Computed values

Task: estimate the r2SCAN+SOC result for orthorhombic Zr4MgN5 in No. 71.
Answer: calculated VBM–CBM gap 0.0 eV